Task: estimate the DFT-r2SCAN result for AlIrFeZr in #216.
Answer: average Bader charge of Zr 1.64 e, average Bader charge of Fe -0.61 e, average Bader charge of Ir -2.81 e and average Bader charge of Al 1.78 e